Simulation summary

Q: What does LAK on r2SCAN geometries give for an In atom (bonded to 5 O; 3.77 Å from the defect) at an O vacancy holding two H (charge +2; as one H on metal and a hydroxyl; the missing O was bonded to 3 In; nearest metals In at 2.1 Å, In at 2.5 Å, Zn at 2.8 Å, In at 2.9 Å and Zn at 3.4 Å) in amorphous mixed oxide of indium, gallium and zinc in the atomic proportions 4:2:3 (remark: such values missed their lab check, which had only other elements; a learned potential made the glass)?
A: The C_Q(¹¹⁵In) is -233 MHz.

Task: estimate the HSE06 on r2SCAN geometries result for an In atom (bonded to 5 O; 3.74 Å from the defect) at interstitial H (charge -1; as a hydroxyl; nearest metals Ga at 2.5 Å, Ga at 2.7 Å, In at 2.7 Å, Zn at 2.7 Å and Ga at 2.8 Å) in amorphous InGaZnO4 (remark: such values missed their lab check, which had only other elements; a learned potential made the glass; it may ionize in a larger cell; metals trap two of the electrons, and in HSE06 such forms are almost never as stable as charge +1; includes a lasting rearrangement of the glass; the sign means little, as η is near 1).
Answer: C_Q(¹¹⁵In) 160 MHz